Calculated properties

Formula & Symmetry & Case & Method & Remark & Result \\
\hline
uncovered (110) face of molybdenum & - & O atom (bonded to 3 Mo of the surface) of reacted MeSO3H (split into CH3OS (on Mo), O (on Mo) and OH (on Mo)), surface coverage 0.89 nm⁻² & PBEsol ΔSCF on r2SCAN+rVV10 geometries & its lab check passed, but had no case like this; other products may be lower & O 1s XPS peak position on a Fermi-referenced binding-energy scale calibrated with one measured line 530.42 eV \\
surface reaction CHCOH_ads → CCOH_ads + H_ads on single-crystal Ru(0001) & - & - & harmonic transition-state theory on r2SCAN+rVV10//rev-vdW-DF2 & the same calculation in rev-vdW-DF2 missed its lab check on barriers & base-10 logarithm of the forward reaction rate constant in s⁻¹ at 200 °C 6.6; base-10 logarithm of the forward reaction rate constant in s⁻¹ at 300 °C 7.8; base-10 logarithm of the forward reaction rate constant in s⁻¹ at 400 °C 8.6; log10 kb (s⁻¹ per site, unit coverages) at 300 °C 6.5; log10 of the reactive sticking probability at 300 °C 0.0 \\
Pca2₁ ZrO2 with 18.8% Er on cation sites, compensated by vacancies on 4.69% of O sites & - & cell and ions relaxed to zero stress, single Zr26Er6O61 SQS cell & r2SCAN+rVV10 & the polar phase is strongly distorted; a more distorted form of the stress-free polar phase is lower & effective coordination number of erbium 6.5; mean bond length around Er 2.268 Å; effective coordination number of zirconium 6.5; mean bond length around Zr 2.143 Å; effective coordination number of oxygen 3.4; mean bond length around O 2.160 Å \\
GeI4/Cu(111), clean surface & - & coverage 1.14 per nm², reacted: split into GeI (on Cu) and 3 × I (on Cu), 3 Ge-I bonds opened & rev-vdW-DF2 & - & minimum Ge-Cu distance between adsorbate Ge and surface Cu 2.41 Å \\
disilazane adsorbed on hydroxylated α-Al2O3(0001), with 15.3 bridging OH per nm² & - & intact molecule, surface coverage 0.73 nm^-2 & rev-vdW-DF2//r2SCAN+rVV10 & not checked against measurements & E_ads (negative for stable adsorption) -0.71 eV \\
the aqueous oxidation of the In-As bond of InCl2(H2O)-AsH2 (a cluster model of InAs) by H2O2 & - & 3 further explicit waters, etchant at 1 mol/L, multistep oxidation & ωB97M-V/C-PCM//B3LYP-D4 & this method missed its lab check; includes the metal's uptake of water; the metal may hold too few waters & free energy of the pre-reaction complex with respect to the isolated reactants at 25 °C 17.3 kJ/mol; Gibbs energy of the intermediate relative to the separated reactants (with the bond whole and no new group other than water on the metal after the oxidant has split, 25 °C) -231.9 kJ/mol; Gibbs free energy of the product complex relative to the separated reactants at 25 °C -258.7 kJ/mol \\
O on As's site with added H near the interface of Al2O3 on As-terminated In0.5Ga0.5As(001) & - & distance from interface 1 4.4 Å, within In0.5Ga0.5As, upper (001) face ending in As and adjoining Al2O3 & HISS & one site in one model; shallow levels aren't counted; its depth differs with its charge & equilibrium trap charge state with the Fermi level at Ev of In0.5Ga0.5As 2 e; q(EF = E_CBM), In0.5Ga0.5As 0.00 e \\
amorphous InGaZnO4 with OH (rearranged, 5.2 HCl adsorbed per nm²) & - & cell area 1.16 nm² & r2SCAN+rVV10 & a rebuilt layer, which a real surface needn't reach; one patch of a glass that a learned potential made & number of broken back bonds per cell 6 \\
alpha-quartz SiO2 & - & P at an interstitial site (P_{i}), μi = μi(pure element) for every species & r2SCAN with HSE06 band edges & a lower state may be missing; not checked against measurements & formation energy (EF = Eg/2) 4.64 eV; q minimizing the formation energy E_f(q) at EF = Eg/2 above the VBM 0.00 e \\
BaPtCd2 & Cmcm & r²SCAN geometry, a < c < b setting & HSE06 hybrid DFT & - & a-axis ρ₀λ figure of merit in the constant-mean-free-path approximation 15.0 ×10⁻¹⁶ Ω m²; ρ₀λ product along b (constant mean free path approximation) 29.0 ×10⁻¹⁶ Ω m²; product of bulk resistivity and electron mean free path for current along c, with constant mean free path 17.6 ×10⁻¹⁶ Ω m²; resistivity × mean free path (constant MFP, based on direction-averaged conductivity) 19.0 ×10⁻¹⁶ Ω m² \\
bare Si(111), with adatoms and rest atoms (2×2) & - & 1.53 nm² cell & r2SCAN+rVV10 & - & valence band maximum of the slab relative to vacuum -5.07 eV; vacuum-aligned CBM energy of the slab -4.35 eV \\
gaseous IrFCl3 & - & name: trichlorofluoroiridium & ωB97X-D3(BJ) & - & Ir partial atomic charge (Hirshfeld) 0.43 e; F partial atomic charge (Hirshfeld) -0.20 e; least positive chlorine partial atomic charge (Hirshfeld) -0.08 e; most positive stockholder (Hirshfeld) charge of any Cl atom -0.07 e; integrated spin density on the Ir atom (Hirshfeld partitioning) 1.94; integrated spin density on the F atom (Hirshfeld partitioning) 0.19 \\
aqueous-phase scission of the germanium–silicon bond in GeH(SiH3)2-SiH3 (a molecular model for SiGe) by the OH⁻ ion & - & adduct-free direct pathway, 1 M etchant, 3 added explicit waters & B3LYP-D4/C-PCM & this method missed its lab check; ωB97M-V's barriers for Ge and SiGe are far above those from measured etch rates & free energy difference at 25 °C between the two points that fix the ωB97M-V barrier (upper minus lower) 127.8 kJ/mol \\
a free-standing (0001) film of 3 cation layers cut from wurtzite (P63mc) ZnO & - & 2×2 cell, with 2 × (OH⁻ added on the positive face and H⁺ added on the negative face) per 36 Å² cell & PBEsol on r2SCAN+rVV10 geometries & not checked against measurements; rough, as the bare film leaves this phase & ΔE_rxn per pair of charges added to the faces (clean-slab reference, H2O consumed, exothermic if negative) -1.033 eV \\
polar orthorhombic (Pca21) HfO2 with Sc on 6.25% of the cation sites and compensating vacancies on 1.56% of the O sites & - & stress-free, one quasi-random Hf30Sc2O63 cell, uniform polarization reversal with the polar and spacer layers swapping roles & DFT-LDA & not checked against measurements & energy difference between the reversed and initial states at fixed dopant positions 14.4 meV per formula unit; spontaneous polarization Ps (half the switched charge along c) 52.9 μC/cm2 \\
the reaction Al(CH3CH(CH2)CH3)3* + TiCl4* → Al(CH3CH(CH2)CH3)3Cl* + TiCl3* on Al-terminated Al3Ti(110) & - & - & rev-vdW-DF2 & this method missed its lab check; the saddle is only one stage's, and another may be higher; DFT didn't follow the whole path & activation barrier with respect to the separately adsorbed reactants 1.37 eV \\
gas-phase reaction RuF3 → RuF2 + F & - & - & a collision-limit estimate on ωB97M(2)//PBE0-D3(BJ) with Lindemann falloff & not checked against measurements; spin-orbit coupling is treated only roughly & log10 of the upper-bound first-order rate constant (s⁻¹) at 300 °C under 100 Pa of N2 -15.6 \\
gas-phase reaction Al(SiH3)Cl2 → Al(SiH3)Cl + Cl & - & - & PBE0-D3(BJ) & - & Al-Cl bond distance to the departing ligand in the reactant complex 2.091 Å; Σ(Wiberg-Mayer bond orders) to the leaving ligand 0.96; compliance-based force constant of the bond that breaks 256 N/m; Bader fragment charge of the leaving ligand before dissociation -0.82 e; unrelaxed electronic dissociation energy 483 kJ/mol \\
amorphous HfO2 with 6.7 OH per nm² & - & reaction O-H* + HfCp(NMe2)3 → O-Hf(C5H5)(NMe2)2* + HNMe2 (HfCp(NMe2)3 = (cyclopentadienyl)tris(dimethylamido)hafnium) at a full inhibitor layer of trichloro(propyl)silane (bound by Si(nPr)Cl3 + H* → SiC3H7Cl2* + HCl; 2.5 per nm²), less one molecule per cell,, 1.19 nm² cell, gas at 10 Pa & transition-state theory on HSE06-D3(BJ)//r2SCAN+rVV10 & not checked against measurements; a surface atom is drawn up, over an unknown barrier; from a constrained structure, not a true saddle; one patch of a glass that a learned potential made; the top may be a constrained point on the way into the layer; with estimated vibrations & Arrhenius activation energy of the reaction from the adsorbed state at 250 °C 1.55 eV; log10[k(250 °C)/s⁻¹] for the adsorbed precursor state reacting -6.8; common logarithm of the rate coefficient for the reverse process (per second) at 250 °C 5.4; log10 of the reactive sticking probability at 250 °C -15.0 \\
AlHBr2/Al3Ta(110) (Al-terminated) & - & - & optB88-vdW//rev-vdW-DF2 & the same calculation in rev-vdW-DF2 missed its lab check on binding energies & harmonic free energy of adsorption at 10 Pa and 200 °C -0.95 eV; harmonic free energy of adsorption at 10 Pa and 300 °C -0.68 eV; harmonic free energy of adsorption at 10 Pa and 400 °C -0.42 eV \\
second transition state in the aqueous cleavage of the Si-C bond of SiF-CH2 at a corner of the cage Si4(CH2)6, whose other corners bear H (a cluster model of SiC) by HF & - & 3 further explicit waters, etchant at 1 mol/L, associative path; at this point: Si-C breaks and 2 H transfers & B3LYP-D4/C-PCM & - & silicon–carbon separation along the bond to the leaving group 2.438 Å; magnitude of the imaginary wavenumber 880 cm⁻¹ \\
clean (110) facet of W & - & dichlorodimethylsilane adsorbed, supercell area of 1.13 nm² & transition-state theory on optB88-vdW//r2SCAN+rVV10 & not checked against measurements & activation energy of non-dissociative desorption at 250 °C (Arrhenius) 0.63 eV; common logarithm of k_des in s⁻¹ for the molecularly adsorbed species leaving intact at 150 °C 8.8; common logarithm of k_des in s⁻¹ for the molecularly adsorbed species leaving intact at 250 °C 10.2; common logarithm of k_des in s⁻¹ for the molecularly adsorbed species leaving intact at 350 °C 11.2; common logarithm of k_des in s⁻¹ for the molecularly adsorbed species leaving intact at 450 °C 11.9 \\
In-Ga-Zn oxide (amorphous, 2:1:1 metal atomic ratio) & - & O atom (bonded to 3 In at 2.08 to 2.25 Å), defect-free, melt-quenched sample 6 & LAK on r2SCAN geometries & such values missed their lab check; a learned potential made the glass & ¹⁷O quadrupole coupling C_Q (eQV_zz/h) 3.35 MHz \\
regular Si-O bond near the interface of nitrided SiO2 on 4H-SiC(11-20) & - & 0.7 Å into the amorphous SiO2 from interface 1, total charge 0, reaction: Si-O + HF → Si-F + H-O & HSE06 hybrid DFT & one path at one site in one model; an end point may not be fully relaxed; the path dips below its end; not checked against measurements & formation energy of the final state from the neutral site and gas-phase HF 1.13 eV \\
gaseous Mg(OEt)⁺ & - & singlet, cation of: ethoxomagnesium & ωB97X-D3(BJ) & - & Mg partial atomic charge (Hirshfeld) 1.21 e; net charge on the OC2H5 ligand from Hirshfeld population analysis -0.21 e \\
C & Fd-3m & B at an interstitial site (B_{i}), defects of charge -1 at 1 × 10²⁰ cm⁻³, no scattering by free electrons or holes & r2SCAN + T-matrix and Boltzmann transport & this method missed its lab check on dopants that give free carriers & average defect scattering rate of 4 THz phonons from the force-constant difference alone 0.29 ns⁻¹; average defect scattering rate of 6 THz phonons from the force-constant difference alone 1.8 ns⁻¹; average defect scattering rate of 8 THz phonons from the force-constant difference alone 7.7 ns⁻¹; average defect scattering rate of 12 THz phonons from the force-constant difference alone 170 ns⁻¹; average defect scattering rate of 16 THz phonons from the force-constant difference alone 130 ns⁻¹; average defect scattering rate of 24 THz phonons from the force-constant difference alone 130 ns⁻¹ \\
β-Si3N4(0001) surface with OH and NH densities of 6.0 and 6.0 nm⁻², respectively & - & reaction O-H* + MoF6 → O-MoF5* + HF, supercell area of 1.50 nm² & optB88-vdW//r2SCAN+rVV10 & not checked against measurements; the slab has a lower form & reaction energy from the separated reactants to the adsorbed products -0.42 eV; reaction energy including product desorption, relative to the separated reactants -0.28 eV; by-product desorption energy 0.14 eV \\
epitaxial Ru strained to the in-plane lattice of Hf(0001) & - & 2 ML coverage & r2SCAN+rVV10 & the slab's magnetism may be an artefact & work function 4.55 eV; shortest distance between the first layer and substrate Hf atoms 2.75 Å; magnitude of the topmost atomic layer's Hirshfeld magnetic moment per atom (spin only) 1.88 Bohr magnetons; surface d-band center vs. EF, top layer -1.46 eV \\
perovskite SrTiO3 with 4 Ba for Sr in 8 formula units & - & one quasi-random cell, (001) film at 0% biaxial strain, space group Cc, pseudocubic axes a ≤ b & PBEsol on r2SCAN+rVV10 geometries & not checked against measurements; for one orientation of the dopants & mean Z*aa(Sr) 2.59 e; bb component of the Born effective charge tensor averaged over Sr sites 2.59 e; mean Z*cc(Sr) 2.58 e; mean Z*aa(Ba) 2.77 e; bb component of the Born effective charge tensor averaged over Ba sites 2.77 e; mean Z*cc(Ba) 2.78 e \\
In-Ga-Zn oxide (amorphous, 1:3:2 metal atomic ratio) & - & Ga atom (neighbours O at 1.87, 1.89 and 1.89 Å; nearest metal Ga at 2.72 Å; 1.98 Å from the defect) with the most spin in its sphere at an O vacancy holding one H (charge 0; as H on metal; the missing O was bonded to 3 Ga; nearest metals Ga at 1.7 Å, Ga at 2.0 Å, Ga at 2.1 Å, Ga at 3.4 Å and Ga at 3.6 Å) & HSE06 on r2SCAN geometries & a learned potential made the glass; this form is never the stable one in HSE06 & atomic s spin population ρs in the PAW sphere 0.093 electrons; spin-up minus spin-down p occupancy of the atom's PAW sphere 0.100 electrons; d-orbital spin population in the atom's PAW sphere 0.014 electrons \\
an isolated pair of neutral Ga and Pt atoms & - & lowest electronic state found, the interaction energy over the bare nuclei's repulsion & scalar-relativistic r2SCAN & not checked against measurements; lacks spin-orbit coupling, which matters here & screening function Φ(R = 1 Å) 0.00529; screening function Φ(R = 1.1 Å) 0.00365; screening function Φ(R = 1.2 Å) 0.00246; screening function Φ(R = 1.3 Å) 0.00162; screening function Φ(R = 1.4 Å) 0.00102; screening function Φ(R = 1.5 Å) 0.000607 \\
gas-phase reaction Cu(nacnac)(C2Me2) → Cu(nacnac) + butyne & - & C2Me2: 2-butyne, butyne: 2-butyne, nacnac: N,N'-dimethyl-2,4-pentanediiminato & ωB97M-V//PBE0-D3(BJ) & this method missed its lab check & bond-breaking enthalpy at 298 K 112.1 kJ/mol; reaction Gibbs energy, ΔrG, at T = 298 K and p = 1 bar 61 kJ/mol; reaction Gibbs energy, ΔrG, at T = 500 K and p = 1 bar 25 kJ/mol; reaction Gibbs energy, ΔrG, at T = 700 K and p = 1 bar -10 kJ/mol \\